{"formula": "negatively charged NV center with a back tin atom in cubic SiC at ¹³C and ²⁹Si abundances of 1.9% and 2.7%", "xc": "r2SCAN broken-symmetry total energies", "singlet energy relative to the triplet [eV]": 0.16}
{"formula": "NV⁻ in (−0.4, +0.6, −0.5)%-strained diamond with a back-site germanium impurity", "xc": "r2SCAN energies of spin-polarised determinants", "singlet energy relative to the triplet [eV]": 0.21}